{"formula": "CaF2", "sg": "Pmc21", "xc": "PET-MAD-S 1.6+D3(BJ) (machine-learned potential)", "E − E_fluorite [meV/atom]": 208.6}